Formula & Symmetry & System & Theory & Remark & Result \\
\hline
Y6GeP2Se3 & P-1 & neutral Se vacancy (site 1 of 2), 36-atom cell, from the pure elements & HSE06 & doubtful: it includes the strain energy of another functional's geometry & formation energy 4.6 eV \\
Sc2SeSTe & Cm, no. 8 & - & rVV10 & doubtful: the gap is so narrow that the bands may be inverted & effective mass of electrons 0.52 m_0 \\
AlAsSe3 & C2/m & neutral Ar interstitial, 30-atom cell, from the pure elements & HSE06+D3(BJ) & doubtful: it includes the strain energy of another functional's geometry & formation energy 0.7 eV \\
Pb5S3Se2 & C2/m & - & PET-OMat-S (machine-learned potential) & - & formation energy from the elements -0.6 eV per atom \\
CaAu2GaAl & - & (100) film, about 8 Å thick, with In for the outermost Al & MS-B86bl & - & work function 3.9 eV \\
(10$\bar{1}$0) Bi$_2$ScCa surface & R$\bar{3}$m, No. 166 & 12.2 Å film & r2SCAN & - & work function 3.2 eV \\
Ta5W & Cmmm & - & PET-OMat-S (machine-learned potential) & - & average volume per atom 18 A^3/atom \\
AlInPSb & Cc, No. 9 & - & HSE06 & - & formation energy from the elements -0.4 eV per atom \\
(001) alpha-cristobalite BeF$_2$ surface & - & 9.9 Å film & r2SCAN & - & electron affinity 1.9 eV \\
PtAg & - & (10-11) film, about 9 Å thick ({20-21} on the underlying hexagonal axes), with Au for the outermost Ag & BEEF-vdW & - & calculated band gap 0.0 eV \\
Hf2TiO6 & P42/mnm & (001) surface, 14.0 Å film & LDA & - & ionization energy 5.0 eV \\
VTi$_2$Si$_2$ & P4/mbm, No. 127 & substitutional As impurity at the Si site (As$_\text{Si}$), 1 in 12 & PBEsol & - & near-Fermi-level density of states (DOS, window half-width ≈ 0.4 eV) 0.596 states/eV per atom \\